Calculated properties

With DFT-LDA, we obtain for BaAuIn₂Ge (I4mm) a lowest optical phonon at the zone centre (negative if imaginary) of 57.76 cm⁻¹.
With r2SCAN meta-GGA, we obtain for TiBiO₄ (Cmcm) a formation energy of -2.08 eV/atom.
Calculations on the (100) surface of CdIn₂GeAs₄ (I-42m) (slab thickness = 15.1 Å) with r2SCAN meta-GGA yield a calculated band gap of 0.00 eV.
With vdW-DF3-opt1, we obtain for Auᵢ⁰ in Ca₂AuZn₄Si₃ (P-4m2) (30-atom simulation cell, with respect to the elemental phases) (remark: doubtful: it includes the strain energy of another functional's geometry) a formation energy of 1.01 eV.
With r2SCAN meta-GGA, we obtain for V_Hf⁰ in ordered Hf₀.₅Ti₁.₅P (I4mm) (30-atom supercell) a mean outward shift of the defect site's first shell of neighbours of -0.018 Å and a largest shift of a host atom of 0.035 Å.
With r2SCAN meta-GGA, we obtain for Ba2InTe4 (P21/m) a density of states within about 0.4 eV of the Fermi level of 0.075 states/eV per atom.
With r2SCAN meta-GGA, we obtain for Ba3CaTe4 (Cmmm) a lattice constant a of 9.768 Å, a lattice constant b of 13.81 Å and a lattice constant c of 4.882 Å.
Calculations on the (110) surface of HfZrAg (P4/mmm) (slab thickness = 6.8 Å) with MS0 (remark: doubtful: it includes the strain energy of another functional's geometry) yield a surface energy of 1.92 J/m2.
With DFT-LDA, we obtain for the (110) surface of HfMoN (P4/nmm) (9.0 Å film) a work function of 3.97 eV.
With BEEF-vdW, we obtain for the (001) surface of Mg₅In₆Al (Immm) (slab thickness = 20.4 Å) (remark: doubtful: it includes the strain energy of another functional's geometry) a surface energy of 0.55 J/m2.
With r2SCAN meta-GGA, we obtain for the (001) surface of Al₅S₈ (F-43m) (slab thickness = 4.9 Å) a density of states within about 0.2 eV of the Fermi level of 0.403 states/eV per atom.
Calculations on the (11-20) surface of ordered Ag₃In₀.₅Al₀.₅ (R-3) (slab thickness = 3.8 Å) with DFT (PBEsol) yield a work function of 4.42 eV.
Calculations on Hg_Ga (site 3 of 5) in ordered In₀.₃₇₅Ga₀.₆₂₅Te₀.₁₂₅Se₀.₈₇₅ (P3m1) (1 in every 15 substituted) with r2SCAN+D3(BJ) yield a substitution energy of 1.00 eV.
With r2SCAN meta-GGA, we obtain for the (100) surface of CrRh (Cmmm) (slab thickness = 8.6 Å) a density of states within about 0.2 eV of the Fermi level of 1.317 states/eV per atom.
With HSE06 hybrid DFT, we obtain for V_Hg⁰ in LaPdHg (P31m) (27-atom simulation cell, with respect to the elemental phases) (remark: doubtful: it includes the strain energy of another functional's geometry) a formation energy of 1.71 eV.
Calculations on Ag_Al in Ti₂AlC MAX phase (P6₃/mmc) (1 in every 8 substituted) with r2SCAN-L yield a density of states within about 0.4 eV of the Fermi level of 0.493 states/eV per atom.